Relaxed structures from a DFT study of a free-standing (100) film of 5 cation layers cut from antipolar orthorhombic (Pbca) ZrO2; indexed on a 10.1 × 5.3 × 5.1 Å cell, bare

They can include metastable forms, forms that only their symmetry keeps from distorting, and reference structures, such as a clean host or a free molecule. Many lattices were held, and may come from another functional. Learned potentials proposed many of the starting structures, and made any amorphous part.

A film (20 O and 10 Zr atoms), relaxed in r2SCAN+rVV10:
30
Lattice="5.0853 0 0 0 5.2627 0 0 0 26.6" pbc="T T F"
O 3.111 0.871 6.99
O 0.391 3.456 7.213
Zr 1.884 2.147 7.892
Zr 4.292 4.816 8.063
O 0.603 0.878 8.691
O 2.758 3.689 8.977
O 2.998 1.136 9.603
O 0.037 3.953 9.928
Zr 1.553 5.242 10.505
Zr 3.867 2.626 10.788
O 0.28 1.298 11.368
O 2.356 3.731 11.725
O 2.67 1.049 12.233
O 4.754 3.482 12.578
Zr 1.152 2.147 13.171
Zr 3.485 4.797 13.457
O 4.959 0.868 14.084
O 2.046 3.62 14.376
O 2.283 1.041 14.926
O 4.507 3.85 15.178
Zr 0.757 5.158 15.912
Zr 3.2 2.548 16.007
O 4.711 1.363 16.765
O 2.203 4.075 16.939
O 2.351 1.667 17.804
O 4.949 4.292 17.854
Zr 3.807 0.496 18.647
Zr 1.287 3.175 18.723
O 5.018 1.789 19.518
O 2.515 4.448 19.61

A film (20 O and 10 Zr atoms), relaxed in r2SCAN+rVV10:
30
Lattice="5.0853 0 0 0 5.2627 0 0 0 26.7" pbc="T T F"
O 4.26 1.141 7.014
O 1.942 3.711 7.316
Zr 0.395 2.424 7.923
Zr 3.109 5.111 8.137
O 1.644 1.122 8.69
O 4.669 3.985 9.054
O 4.344 1.431 9.61
O 2.335 4.322 10.064
Zr 0.718 0.266 10.525
Zr 3.537 2.905 10.86
O 1.94 1.678 11.315
O 0.005 4.006 11.813
O 4.672 1.316 12.22
O 2.741 3.654 12.739
Zr 1.114 2.441 13.168
Zr 3.957 5.072 13.532
O 2.33 1.023 13.961
O 0.399 3.948 14.48
O 5.067 1.375 14.887
O 3.133 4.31 15.386
Zr 1.534 0.274 15.84
Zr 4.355 2.898 16.175
O 2.736 1.692 16.635
O 0.729 4.062 17.091
O 0.404 1.353 17.645
O 3.43 3.752 18.011
Zr 1.964 2.478 18.563
Zr 4.679 5.053 18.777
O 3.131 1.077 19.381
O 0.814 3.771 19.686
